DFT results

the reaction SiBrI3* → SiI3* + Br* on Si-terminated TiSi(210) (axes b < c < a); harmonic transition-state theory on r2SCAN+rVV10//rev-vdW-DF2 (remark: the same calculation in rev-vdW-DF2 missed its lab check on barriers; an adsorbate has partly split; it probably has a faster way to split; no saddle was found on the path); log10 of the forward rate constant in s⁻¹ (200 °C) 10.7; log10 of the forward rate constant in s⁻¹ (300 °C) 11.2; log10 of the forward rate constant in s⁻¹ (400 °C) 11.6; log10 of the backward rate constant in s⁻¹ (300 °C, per site at unit coverages) 5.4
the reaction CH3C* → CH3* + C* on Al-terminated θ-CuAl2(001); harmonic transition-state theory on r2SCAN+rVV10//rev-vdW-DF2 (remark: the same calculation in rev-vdW-DF2 missed its lab check on barriers); log10 of the forward rate constant in s⁻¹ (200 °C) -7.8; log10 of the forward rate constant in s⁻¹ (300 °C) -4.0; log10 of the forward rate constant in s⁻¹ (400 °C) -1.4; log10 of the backward rate constant in s⁻¹ (300 °C, per site at unit coverages) 0.8
decomposition of N$_2$H$_4$* to NH$_2$NH* + H* over Ru(0001) in the presence of coadsorbed cyclopentadienyl (Cp) at 1.3 nm⁻², 1.59 nm² cell; harmonic transition-state theory on rev-vdW-DF2 (remark: this method missed its lab check on clean surfaces' barriers); log10 of the forward rate constant in s⁻¹ (200 °C) 5.7; log10 of the forward rate constant in s⁻¹ (300 °C) 7.0; log10 of the forward rate constant in s⁻¹ (400 °C) 7.9; log10 of the backward rate constant in s⁻¹ (300 °C, per site at unit coverages) -0.4
SiHBr$_2$* → SiHBr* + Br* on the Si-terminated tetragonal WSi$_2$(112) surface; harmonic transition-state theory on RPBE//rev-vdW-DF2 (remark: no saddle, as the path falls straight to the products); log10 of the forward rate constant in s⁻¹ (200 °C) 10.8; log10 of the forward rate constant in s⁻¹ (300 °C) 11.1; log10 of the forward rate constant in s⁻¹ (400 °C) 11.3
SiFN(CH$_3$)$_2$* dissociation to N(CH$_3$)$_2$* + SiF* on Si-terminated TiSi$_2$ (C54) (111); harmonic transition-state theory on optB88-vdW//rev-vdW-DF2 (remark: the same calculation in rev-vdW-DF2 missed its lab check on barriers); log10 of the forward rate constant in s⁻¹ (200 °C) 6.7; log10 of the forward rate constant in s⁻¹ (300 °C) 7.8; log10 of the forward rate constant in s⁻¹ (400 °C) 8.5
BH$_3$* → BH$_2$* + H* on Mo(110) precovered with 10.7 O/nm², 1.12 nm² cell; harmonic transition-state theory on rev-vdW-DF2 (remark: this method missed its lab check on clean surfaces' barriers; the layer has a lower arrangement that the search missed; the barrier may be far too high, as the path may not begin at the reactant's lowest pose; the layer rearranges into a higher form than its reference, and a lower one may exist; the barrier may be too low, as DFT didn't follow the whole path); log10 of the forward rate constant in s⁻¹ (200 °C) 5.5; log10 of the forward rate constant in s⁻¹ (300 °C) 6.8; log10 of the forward rate constant in s⁻¹ (400 °C) 7.7
the reaction Ta(CH3O)3(NH3)* → Ta(CH3O)2(NH3)* + CH3O* on N-terminated ε-TaN(10-11); harmonic transition-state theory on rev-vdW-DF2 (remark: this method missed its lab check on barriers); log10 of the forward rate constant in s⁻¹ (200 °C) 10.1; log10 of the forward rate constant in s⁻¹ (300 °C) 11.0; log10 of the forward rate constant in s⁻¹ (400 °C) 11.7; log10 of the backward rate constant in s⁻¹ (300 °C, per site at unit coverages) 4.5
the reaction O2* → 2 O* on Al/Ir-terminated IrAl(110); harmonic transition-state theory on rev-vdW-DF2 (remark: this method missed its lab check on barriers; it probably has a faster way to split; the saddle is mainly another motion than the bond's breaking); log10 of the forward rate constant in s⁻¹ (200 °C) 11.9; log10 of the forward rate constant in s⁻¹ (300 °C) 12.1; log10 of the forward rate constant in s⁻¹ (400 °C) 12.1; log10 of the backward rate constant in s⁻¹ (300 °C, per site at unit coverages) -25.2; log10 of the reaction probability per collision from the gas (300 °C) 0.0